Calculated properties

PBEsol gives GaV2C [R3m] (remark: without LO-TO splitting) an ω_max(Γ) of 718 cm^-1.